DFT results

Crystal; System; Functional; Remark; Final kinetic energy of the scattered Ar atom [eV]; Reflected Ar energy as a percentage of its incident energy [%]; θ_out of reflected Ar w.r.t. the surface normal [°]; Total scattering angle of reflected Ar with respect to the incident beam direction [°]
(100) surface of silicon, initially bare with p(2×2) buckled dimers, after addition of 13.5 fluorine atoms per square nanometer; one impact of a neutral 25 eV Ar atom, incident along the normal, on a line that passes 1.99 Å from F 0.9 Å above the top and 1.23 Å from F 0.2 Å below the top, slab at 0 K; r²SCAN molecular dynamics; "not checked against measurements; one trajectory, not a mean"; 2.65; 10.6; 32; 148